First-principles data

InGaZnO4 (amorphous, low density, 4.75 g/cm³), In atom (bonded to 5 O; 3.12 Å from the defect) at an O vacancy holding two H (charge +2; as one H on metal and a hydroxyl; the missing O was bonded to 1 In and 3 Zn; nearest metals Zn at 1.9 Å, In at 1.9 Å, Zn at 2.0 Å, Zn at 3.1 Å and Zn at 3.2 Å) / r²SCAN (remark: not checked against measurements; a learned potential made the glass; without the cell's charged background, about 0.2 eV higher per unit of positive charge; with the core hole its sign may differ) / initial-state chemical shift of the In 1s binding energy from its mean in the defect-free film: 0.24 eV / initial-state ΔBE(In 1s) vs. the same atom without the defect: 0.40 eV